First-principles data

Task: estimate the DFT-LDA result for Ba₂Y₂Zn₃Ag₅ (P1) (remark: doubtful: it includes the strain energy of another functional's geometry).
Answer: energy of mixing from BaYZn4 and BaYAg4 in the Immm structure -18.16 meV/atom

Task: estimate the DFT (PBEsol) result for BaYZnAg3 (Cc) (remark: doubtful: the cell and its end members may not have kept one structure).
Answer: energy of mixing from BaYZn4 and BaYAg4 in the Immm structure -8.323 meV/atom